* Mg6Ga3SiGe2 [C2]: WC (remark: doubtful: it includes the strain energy of another functional's geometry) energy of mixing from Mg2GaSi and Mg2GaGe in the Amm2 structure 0.221 meV/atom